β-Si3N4 (P63/m), (0001) facet, t_film = 5.9 Å by DFT (PBE) -> surface energy per unit area 2.6 J/m² [experiment: Si3N4 (phase not stated): mean surface energy = 1.8 J/m² (powder, clean, not oxidised)]
YAl2N3 (P-3m1), neutral Y vacancy (V_Y), 24-atom supercell, referenced to the pure elements by DFT-LDA (remark: doubtful: it includes the strain energy of another functional's geometry) -> defect formation energy 7.4 eV
TiSi (Cmmm), (010) facet, t_film = 6.2 Å by r2SCAN meta-GGA (remark: doubtful: it includes the strain energy of another functional's geometry) -> surface energy per unit area 1.1 J/m²
Cu2Sb-type MnAlGe, (100) facet, t_film = 3.8 Å by DFT (PBE) -> work function Φ 4.4 eV
RuCoGa2 (P4/mmm), (110) facet, t_film = 8.2 Å by r2SCAN meta-GGA -> density of states at the Fermi energy 0.796 states/eV per atom
AlInO3 (R32), neutral Al antisite on the In site (Al_In), 40-atom supercell, referenced to the pure elements by vdW-DF-C09 -> defect formation energy -3.5 eV
Mg2Si, (111) slab, around 15 angstroms thick, outermost magnesium swapped out for lead by AM05 -> work function Φ 3.3 eV
ordered In0.4Al0.6P0.8As0.2 (Imm2), (100) facet, t_film = 6.0 Å by DFT (PBEsol) -> VBM depth below vacuum 5.4 eV
ordered Zr0.5Ti0.5Si (Pmc21) by DFT (PBE) (remark: without LO-TO splitting) -> highest Γ-point phonon frequency 422 cm^-1
orthorhombic PdS2 (Pbca), sheet, 3 layers by rev-vdW-DF2 -> VBM depth below vacuum 5.2 eV
HPbOBr (Pnma), (100) facet, t_film = 3.6 Å by PET-OMAD-S (machine-learned potential) -> surface energy per unit area 0.3 J/m²
ordered Hf1.5Ti0.5N (Amm2), (010) facet, t_film = 15.0 Å by DFT (PBEsol) -> DOS within ~0.2 eV of EF 0.696 states/eV per atom
Fe3CoPtNi (Amm2) by MACE-MPA-0 (machine-learned potential) -> softest optical mode frequency at q = 0 (negative if unstable) 119.7 cm^-1
2H-Si0.5Ge0.5 by DFT (PBE) -> modulus of rigidity (Hill average) 55.81 GPa, VRH-averaged elastic modulus E 133.8 GPa, elastic constant C11 157.6 GPa, elastic constant C12 39.08 GPa, elastic constant C13 23.64 GPa, elastic constant C33 179.1 GPa
CdZn5O6 (R3), neutral Zn vacancy (V_Zn) (site 1 of 3), 24-site supercell by DFT (PBE) (remark: doubtful: the moment doesn't fit the electron count, so bands are partly filled on this k-mesh) -> net spin magnetic moment per cell 1.432 μB, max. atomic spin moment ms 0.298 μB
SrSi2 (P4332), (001) surface, 6.5 Å film by HSE06 hybrid DFT -> work function Φ 3.5 eV